First-principles data

rev-vdW-DF2//r2SCAN+rVV10 predicts that the reaction O-H* + InMe2(dmp) → O-InMe(dmp)* + CH4 (first ligand exchange; dmp = 3-dimethylaminopropyl) on (101)-oriented alpha-cristobalite SiO₂ with a silanol number of 4.9 OH/nm2 (all single silanols) (1.63 nm² supercell) (remark: not checked against measurements) has an energy change on reactant adsorption (adsorbed minus separated) of -0.69 eV, a final-state energy with the by-product desorbed, referenced to the isolated reactants of -1.67 eV, a reaction energy at the best site found, after byproduct desorption and relative to the separated reactants of -1.94 eV and an E(adsorbed products before desorption) − E(separated reactants) of -1.40 eV.